## ScWO$_4$ [Cmmm]
MACE-MPA-0 (machine-learned potential) results
remark: doubtful: it relaxed to a cell whose proportions differ from the given one's by over 8%; without LO-TO splitting
highest zone-center phonon: 732 cm⁻¹